Computed values

- Ni2GeSi [Pmm2], (110) surface, 4.5 Å film: PBE (remark: doubtful: it includes the strain energy of another functional's geometry) surface energy per unit area 0.91 J/m²
- Hf3ZrO8 [P-4m2], neutral F interstitial, supercell size: 48 atoms: LDA computed largest gap near EF 4.295 eV, computed gap between the highest occupied and lowest unoccupied levels 0.000 eV
- In3GaSc2N6 [Cm]: WC electron effective mass m* 0.18 m0
- SnSiO4 (001) surface [P-421m], 11.9 Å slab: PBE surface energy per unit area 2.29 J/m²